Simulation summary

With GW (G₀W₀@r2SCAN), we obtain for trigonal MgAgCl₃ in P3̄1m, trigonal a calculated band-gap energy of 5.42 eV. With LDA, we obtain for In3AlP3As in Pmm2 (on the lattice of Ga3AlP3As) a calculated band-gap energy of 0.99 eV. Calculations on rhombohedral ThCdNAs in R3̄m, rhombohedral ([112̄0] axis strained uniaxially by +0.75%) with revPBE0+SOC yield a calculated band-gap energy of 1.60 eV. Calculations on rhombohedral ordered Mg₀.₄Cd₀.₆S in R3m, rhombohedral (P = 2 GPa) with mTASK yield a calculated band-gap energy of 3.68 eV. Calculations on orthorhombic Sc₂Pd₂HgAu in Amm2, orthorhombic with HSE12s yield a calculated band-gap energy of 0.00 eV. With SOGGA, we obtain for Sc2In2AlN5 in R-3m (at 4.5 GPa) a calculated band-gap energy of 1.29 eV. Calculations on rhombohedral Nb₂V₃Al in R3̄m, rhombohedral ((112̄0) biaxial strain, ε = +1.2%) with LDA yield a calculated band-gap energy of 0.00 eV. With PBEsol, we obtain for tetragonal NaBa₄CuC₂O₁₀ in I4̄2m, tetragonal (P = 6 GPa) a calculated band-gap energy of 1.32 eV.